DFT results

| crystal | symmetry | case | method | remark | result |
|---|---|---|---|---|---|
| MoSi2-type PdTi2 | - | Zr-for-Ti substitution, 1 in every 18 substituted | SOGGA | - | density of states N(E) averaged over approximately EF ± 0.4 eV 0.788 states/eV per atom |
| tetragonal GaScY | P4/nmm | Sm-for-Y substitution, 1 in every 8 substituted | DFT-PBEsol | doubtful: the cells may be in different spin or electronic states, so their differences needn't come from the stated change | density of states N(E) averaged over approximately EF ± 0.4 eV 1.410 states/eV per atom; total spin magnetic moment of the cell 12.94 μ_B |
| cubic AlPdIrZr | F-43m | - | hybrid DFT (HSE06) | - | theoretical band gap Eg 0.00 eV |
| hexagonal Al3NiIr2Ti3 | P-62m | neutral vacant Ti site, periodic cell with 27 atoms | DFT (r2SCAN) | - | density of states N(E) averaged over approximately EF ± 0.4 eV 0.529 states/eV per atom |